Calculated properties

La2Pt4Ga3Sn (P-4m2), 119Sn Mössbauer spectrum / r2SCAN meta-GGA / chemical isomer shift of tin relative to SnO₂ or CaSnO₃ 1.60 mm/s / nuclear quadrupole splitting of Sn 0.67 mm/s / electric field gradient (EFG) Vzz at tin nuclei -8.08 ×10²¹ V/m² / tin electric field gradient (EFG) asymmetry parameter 0.00
Ca2RhCuN (P4/mmm) / r2SCAN meta-GGA / resistivity × MFP, worst axis 39.5 ×10⁻¹⁶ Ω m²
Y6Bi3SbSe2 (C2/m) / r²SCAN+rVV10 / width of the hyperbolic frequency range 0.00 eV / average interband dielectric loss factor ε″ over the 800–2500 nm band 3.0
ErPdCu4 (F-43m) / r2SCAN meta-GGA / lightness in the CIE L*a*b* color space 76 / CIE a* 4 / color parameter b* -6 / C* (CIELAB color) 7
MnCa₆O₈ (#225) / HSE06 hybrid DFT / calculated band gap Eg 3.79 eV
Sn₄Au₄Zr₃ (#121) / r²SCAN shifted to the HSE06 gap / no(589 nm) 5.07 / refractive index nc at 589 nm 4.47
C12H8FeN2 (P21/m) / r²SCAN+rVV10 / me* along c 1.2 m_0 / effective mass of electrons along the crystallographic b axis 12 m_0
Al₄MgO₇ (#15) / HSE06 hybrid DFT / calculated band gap Eg 6.17 eV